{"formula": "one Na adatom on H/Si(100)-(2×1) with H–Si–Si–H dimers", "xc": "transition-state theory on PBEsol with r2SCAN+rVV10's prefactor", "remark": "the same calculation in r2SCAN+rVV10 missed its lab check on barriers", "site-to-site jump frequency per path along the second-easiest direction at 25 °C [s⁻¹]": 1.6e+06, "site-to-site jump frequency per path along the second-easiest direction at 100 °C [s⁻¹]": 2e+07, "site-to-site jump frequency per path along the second-easiest direction at 250 °C [s⁻¹]": 3.7e+08, "site-to-site jump frequency per path along the second-easiest direction at 400 °C [s⁻¹]": 1.9e+09}
{"formula": "Co₁ on bare wurtzite ZnO(10-10)", "xc": "transition-state theory on rev-vdW-DF2 with r2SCAN+rVV10's prefactor", "remark": "the same calculation in r2SCAN+rVV10 missed its lab check on barriers; the search for paths was incomplete; a saddle lies slightly off the traced path; functionals disagree on its spin", "site-to-site jump frequency per path along the second-easiest direction at 25 °C [s⁻¹]": 5e-16, "site-to-site jump frequency per path along the second-easiest direction at 100 °C [s⁻¹]": 2.1e-10, "site-to-site jump frequency per path along the second-easiest direction at 250 °C [s⁻¹]": 0.00053, "site-to-site jump frequency per path along the second-easiest direction at 400 °C [s⁻¹]": 1.9}
{"formula": "one adsorbed Na atom on the bare (110) surface of InP", "xc": "transition-state theory on HSE06//r2SCAN+rVV10 with r2SCAN+rVV10's prefactor", "remark": "the same calculation in r2SCAN+rVV10 missed its lab check on barriers", "site-to-site jump frequency per path along the second-easiest direction at 25 °C [s⁻¹]": 230, "site-to-site jump frequency per path along the second-easiest direction at 100 °C [s⁻¹]": 25000, "site-to-site jump frequency per path along the second-easiest direction at 250 °C [s⁻¹]": 5.3e+06, "site-to-site jump frequency per path along the second-easiest direction at 400 °C [s⁻¹]": 1e+08}
{"formula": "single Co adatom on the Cu(100) surface whose outermost layer is one-quarter W", "xc": "transition-state theory on RPBE with PBEsol's prefactor", "remark": "not checked against measurements; the adatom is metastable, as it's lower once it enters or rearranges the surface; the adatom is partly embedded, or the surface buckles under it; probably depends on the cell's size; the added element's arrangement is assumed; the prefactor is assumed, and may be tenfold off", "site-to-site jump frequency per path along the second-easiest direction at 25 °C [s⁻¹]": 290, "site-to-site jump frequency per path along the second-easiest direction at 100 °C [s⁻¹]": 32000, "site-to-site jump frequency per path along the second-easiest direction at 250 °C [s⁻¹]": 6.7e+06, "site-to-site jump frequency per path along the second-easiest direction at 400 °C [s⁻¹]": 1.3e+08}
{"formula": "a single V adatom on bare GaN(10-10)", "xc": "transition-state theory on r2SCAN+rVV10", "remark": "this method missed its lab check on barriers; a lower site may have been missed; the adatom is metastable, as it's lower once it enters or rearranges the surface; assumes that the spin changes freely along the path; functionals disagree on its spin", "site-to-site jump frequency per path along the second-easiest direction at 25 °C [s⁻¹]": 4.7e-22, "site-to-site jump frequency per path along the second-easiest direction at 100 °C [s⁻¹]": 4.2e-15, "site-to-site jump frequency per path along the second-easiest direction at 250 °C [s⁻¹]": 3.6e-07, "site-to-site jump frequency per path along the second-easiest direction at 400 °C [s⁻¹]": 0.0090}
{"formula": "a single Rh adatom on W(100)", "xc": "transition-state theory on RPBE with r2SCAN+rVV10's prefactor", "remark": "the same calculation in r2SCAN+rVV10 missed its lab check on barriers", "site-to-site jump frequency per path along the second-easiest direction at 25 °C [s⁻¹]": 0.00016, "site-to-site jump frequency per path along the second-easiest direction at 100 °C [s⁻¹]": 0.28, "site-to-site jump frequency per path along the second-easiest direction at 250 °C [s⁻¹]": 1300, "site-to-site jump frequency per path along the second-easiest direction at 400 °C [s⁻¹]": 140000}
{"formula": "Y adatom on Rh(110)", "xc": "transition-state theory on r2SCAN+rVV10 with PBEsol's prefactor", "remark": "this method missed its lab check on barriers; the slab's magnetism may be an artefact", "site-to-site jump frequency per path along the second-easiest direction at 25 °C [s⁻¹]": 1e-08, "site-to-site jump frequency per path along the second-easiest direction at 100 °C [s⁻¹]": 0.00011, "site-to-site jump frequency per path along the second-easiest direction at 250 °C [s⁻¹]": 4.7, "site-to-site jump frequency per path along the second-easiest direction at 400 °C [s⁻¹]": 1700}